Simulation summary

| Formula | Symmetry | Case | Method | Result |
|---|---|---|---|---|
| La3GaO6 | Cmc21, orthorhombic | - | r2SCAN | enthalpy of formation -3.35 eV atom⁻¹ |
| W11Cr5 | Pm, monoclinic | - | PBEsol | theoretical density 16.41 g cm⁻³; decomposition energy ΔEd (compound minus competing phases) 92 meV/atom; density of states at the Fermi level 0.59 per eV per atom |
| Ca2MnGe2O7 | P-421m, tetragonal | (101) facet | r2SCAN | valence band maximum below the vacuum level 4.42 eV |
| chalcopyrite-type CuPN2 | - | - | r2SCAN+rVV10 | theoretical density 5.35 g cm⁻³; cohesive energy (E_coh) 4.64 eV atom⁻¹ |